First-principles data

1. tetragonal YScSn (001) surface (P4/nmm), 8.1 Å thick film: r²SCAN calculated band gap 0.00 eV
2. tetragonal LaTiSb₂ (P4/nmm), Vac_La⁰, periodic cell with 32 atoms: HSE density of states within about 0.4 eV of the Fermi level 0.524 states/eV per atom
3. tetragonal V₄W₃Cr (P4/mmm), Va_V⁰ (14-fold site), vs. pure elements, 32 atoms/cell: SevenNet-l3i5 (machine-learned potential) formation energy 2.77 eV
4. orthorhombic Zr₃InN (Cmcm), Vac_In⁰, vs. pure elements, 30 atoms/cell: OFR2 (remark: doubtful: it includes the strain energy of another functional's geometry) formation energy 2.96 eV
5. orthorhombic BeCdSe₂ (Pna2₁), Sb_Se (site 1 of 2), 1-in-16 replacement: r²SCAN lattice constant a 6.759 Å, lattice constant b 8.092 Å, lattice constant c 6.602 Å, mean distance from the doped site to its 2 nearest neighbours 2.404 Å, change in volume per atom 1.536 %
6. orthorhombic MgZn₂Te₃ (Cmc2₁), Vac_Zn⁰ (site 1 of 2), periodic cell with 24 atoms: HSE (remark: doubtful: a hybrid seldom loses a moment, so this one has probably kept a false state from its start) calculated widest gap near the Fermi level 2.151 eV, calculated gap between filled and empty levels 0.000 eV, net spin moment of the cell 0.000 μB, largest spin moment on one atom 0.081 μB
7. monoclinic Y₄Al₂O₉ (P2₁/c): DD-PBE0 calculated band gap 6.94 eV
8. YZnPS (R-3m), sheet, 1 layer: HSE06+D3 calculated smallest direct gap 2.029 eV, hole mass (harmonic mean over directions) 0.224 m_e
9. VRu3 (P63/mmc), (0001) surface, 8.4 Å film: r²SCAN surface energy 2.29 J/m2
10. tetragonal Ti₄IrAu (P4/mmm): GAM (remark: doubtful: it includes the strain energy of another functional's geometry) formation energy -0.38 eV/atom
11. monoclinic MoAs₂ (110) surface (C2/m), 6.1 Å thick film: r²SCAN density of states within about 0.2 eV of the Fermi level 0.679 states/eV per atom
12. orthorhombic CuGe₂As₃ (010) surface (Imm2), 17.7 Å thick film: HISS+SOC work function 4.84 eV
13. monoclinic HgZn₂STe₂ (Cm): GGA-PBEsol volume 27.0 Å³/atom
14. trigonal Ru₄Rh₃Co₅ (P3m1): GGA-PBEsol lattice constant a 2.630 Å, lattice constant c 24.58 Å
15. cubic TaNb₃Ni₁₆Al₄ (P4̄3m): BEEF-vdW density of states within about 0.4 eV of the Fermi level 0.910 states/eV per atom
16. Pd12AgSn3 (P4/mmm), Bi substituting for Sn (site 1 of 2), 1 in 6: GGA-PBEsol density of states within about 0.4 eV of the Fermi level 0.681 states/eV per atom
17. tetragonal LaY₂In (100) surface (I4̄m2), 7.1 Å thick film: r²SCAN surface energy 0.92 J/m2
18. trigonal GaAl₃N₃Sb (P3m1), isolated sheet, layer count 1: DFT-LDA (remark: doubtful: it includes the strain energy of another functional's geometry) formation energy -1.05 eV/atom
19. monoclinic Mg₂Pd₃Bi (C2/m): MACE-MPA-0 (machine-learned potential) volume 17.8 Å³/atom
20. monoclinic In₂Au₂Sn (010) surface (P2₁/m), 4.7 Å thick film: BEEF-vdW work function 4.40 eV
21. β1-Ni₃Si, Ru_Si, 1-in-8 replacement: HISS density of states within about 0.4 eV of the Fermi level 0.207 states/eV per atom, spin polarisation near the Fermi level 33.90 %, net spin moment of the cell 11.9 μB, largest spin moment on one atom 2.400 μB
22. TaGe2 (P3212), In substituting for Ge, 1 in 18: PET-MAD-S 1.6 (machine-learned potential) substitution energy 0.82 eV
23. trigonal BaZnOS (112̄0) surface (P3m1), 4.0 Å thick film: GGA-PBEsol electron affinity 1.65 eV
24. CaPt2 (P63/mmc), neutral Pt vacancy (site 1 of 2), 36-atom cell: HSE density of states within about 0.4 eV of the Fermi level 0.356 states/eV per atom
25. cubic Mg₂RhAu (Fm3̄m), Mn_Rh, 1-in-8 replacement: r²SCAN substitution energy 1.12 eV
26. trigonal Ta₂Nb₄C₃N₃ (P3̄m1), S_N (next to 6 Ta), 1-in-12 replacement: AM05 density of states within about 0.4 eV of the Fermi level 0.330 states/eV per atom
27. triclinic Zr₂Sn₃S₃Se₇ (P1), Vac_Sn⁰ (site 1 of 3), vs. pure elements, 30 atoms/cell: r²SCAN+D3(BJ) formation energy 4.58 eV
28. BaMgGa (P4/nmm), Ca substituting for Mg, 1 in 8: r²SCAN density of states within about 0.4 eV of the Fermi level 0.738 states/eV per atom
29. monoclinic HPbOI (C2/m), isolated sheet, layer count 2: r²SCAN+rVV10 cleavage energy 0.48 J/m2
30. RbNaZnS2 (C2/c), neutral Rb vacancy, 30-atom cell: DFT-LDA (remark: doubtful) net spin moment of the cell 0.000 μB, largest spin moment on one atom 0.000 μB
31. KFeF3 (Pm-3m), O substituting for F, 4.17% O: GGA-PBEsol density of states within about 0.4 eV of the Fermi level 0.590 states/eV per atom, spin polarisation near the Fermi level -99.03 %, net spin moment of the cell 33 μB
32. Li2BrI (Cm), (010) surface, 10.8 Å film: r²SCAN surface energy 0.17 J/m2